{"compound": "GeSiSb", "space_group": "R3̄m, #166", "method": "r²SCAN+D4", "modulus of elasticity in shear [GPa]": 26.9, "elastic modulus [GPa]": 64}